Calculated properties

PET-OMat-S (machine-learned potential) predicts that Au2CuNi3Sn6 (space group P-3m1) has an elastic stiffness constant C44 of 47.30 GPa, a Poisson's ratio from the Hill-averaged bulk and shear moduli of 0.323, a longitudinal sound velocity vl (polycrystalline) of 3.847 km s⁻¹, a polycrystalline transverse sound velocity of 1.967 km s⁻¹ and an elastic-constant Debye temperature TD of 243.8 K.
SevenNet-0 (machine-learned potential) gives delafossite AgGaO2 (space group R-3m) an elastic stiffness constant C44 of 14.21 GPa and a Poisson's ratio from the Hill-averaged bulk and shear moduli of 0.360.
MACE-MPA-0 (machine-learned potential) predicts that Ti8Ta (space group I4/mmm) (remark: doubtful: it relaxed to a cell whose proportions differ from the given one's by over 8%) has an elastic stiffness constant C44 of 54.71 GPa, a Poisson's ratio from the Hill-averaged bulk and shear moduli of 0.369, a longitudinal sound velocity vl (polycrystalline) of 5.105 km s⁻¹, a polycrystalline transverse sound velocity of 2.325 km s⁻¹ and an elastic-constant Debye temperature TD of 301.5 K.
MACE-MPA-0 (machine-learned potential) predicts that Co2CrFe (space group I-4m2) has an elastic stiffness constant C44 of 137.7 GPa, a Poisson's ratio from the Hill-averaged bulk and shear moduli of 0.290, a longitudinal sound velocity vl (polycrystalline) of 5.718 km s⁻¹, a polycrystalline transverse sound velocity of 3.109 km s⁻¹ and an elastic-constant Debye temperature TD of 465.4 K.
SevenNet-0 (machine-learned potential) gives CaO6TeZn2 (space group R3) an elastic stiffness constant C44 of 43.61 GPa, a Poisson's ratio from the Hill-averaged bulk and shear moduli of 0.335, a longitudinal sound velocity vl (polycrystalline) of 5.921 km s⁻¹, a polycrystalline transverse sound velocity of 2.949 km s⁻¹ and an elastic-constant Debye temperature TD of 427.1 K.
SevenNet-l3i5+D3(BJ) (machine-learned potential) gives Se2SnZn (space group P63mc) an elastic stiffness constant C44 of 4.21 GPa and a Poisson's ratio from the Hill-averaged bulk and shear moduli of 0.410.
MACE-MPA-0 (machine-learned potential) predicts that Al2BaO9Sr2Ti (space group P-3m1) has an elastic stiffness constant C44 of 77.27 GPa, a highest zone-center phonon frequency of the computed cell of 653.9 1/cm, an enthalpy of mixing ΔH_mix from the P-3m1 end members Sr3TiAl2O9 and Ba3TiAl2O9 of 4.458 meV atom⁻¹, a Poisson's ratio from the Hill-averaged bulk and shear moduli of 0.285, a longitudinal sound velocity vl (polycrystalline) of 7.114 km s⁻¹ and a polycrystalline transverse sound velocity of 3.903 km s⁻¹.
MACE-MPA-0 (machine-learned potential) gives Cd5Pd4 (space group I4/mmm) an elastic stiffness constant C44 of 50.36 GPa, a highest zone-center phonon frequency of the computed cell of 148.5 1/cm, a Poisson's ratio from the Hill-averaged bulk and shear moduli of 0.357, a longitudinal sound velocity vl (polycrystalline) of 3.506 km s⁻¹, a polycrystalline transverse sound velocity of 1.654 km s⁻¹ and an elastic-constant Debye temperature TD of 210.9 K.